[r²SCAN+rVV10] unmodified (10-10) surface of B4-type (wurtzite) ZnO, top Zn atom (originally bonded to 3 O) carrying 2 CH3COO (the surface has 2 H on its O atoms), 1.34 nm² cell (remark: a state may be metastable): Bader partial charge on the zinc atom = 1.37 e, Σq_Bader over the ligands = -1.45 e, Δz of the Zn atom (positive outward) = 0.58 Å, shortest surface bond of the Zn atom = 1.99 Å, remaining surface coordination of the Zn atom, ligands excluded = 3
[r²SCAN+rVV10] (100) facet of δ-ZnCl2, top Zn atom (originally bonded to 4 Cl) carrying 1 OCH3 (the surface has 1 Cl fewer), 1.82 nm² cell: Bader partial charge on the zinc atom = 1.24 e, Σq_Bader over the ligands = -0.64 e, Δz of the Zn atom (positive outward) = -0.10 Å, shortest surface bond of the Zn atom = 2.25 Å, remaining surface coordination of the Zn atom, ligands excluded = 3
[r²SCAN+rVV10] ZnF2(110) with one added ZnF2 unit, added Zn atom (originally bonded to 5 F) carrying 1 Cl (the surface has 1 F fewer), 1.65 nm² cell: Bader partial charge on the zinc atom = 1.41 e, Δz of the Zn atom (positive outward) = 0.06 Å, shortest surface bond of the Zn atom = 1.92 Å, remaining surface coordination of the Zn atom, ligands excluded = 4
[r²SCAN+rVV10] clean GaN(10-10) surface, reaction Zn (adatom) + Ga (top layer) → Zn (top layer) + Ga (adatom) (incorporation of an adatom), 1.32 nm² cell: Bader charge of the Zn atom (as an adatom) = 0.34 e, Bader charge of the Zn atom (in the top layer) = 1.08 e